Simulation summary

At the r²SCAN level, Heusler Ru2TiGa (Fm-3m) shows a bulk modulus of 232 GPa.
According to r2SCAN+rVV10, CsGe₄Hf₄Te₄ (#65) has a volume of 27 Å³ per atom.
At the HSE06 level, CaCu2SiS4 (I-42m) shows a calculated least direct gap of 3.30 eV, a density of 3.36 g/cm³ and an energy above competing phases of 9 meV/atom.
According to r²SCAN, an IrTa(100) slab (#123) has a surface energy of 3.1 J/m².
At the r²SCAN level, Pd₅Zn (#63) (remark: the magnetic order is undecided) shows a net magnetic moment of 0.1 μB per atom.
At the r²SCAN level, Hf3Au2C2 (R-3m) (remark: with spin-orbit coupling) shows an energy above competing phases of 48 meV/atom.
According to r²SCAN, Co₄Ge₂ScSi₂Zr₂ (#71) has a bulk modulus of 146 GPa.
At the r2SCAN+U level, CdTiO3 (Pnma) shows a shear modulus of 98 GPa and a Young's modulus of 255 GPa. When it is measured, the shear modulus is 98 GPa (perovskite, isotropic aggregate value).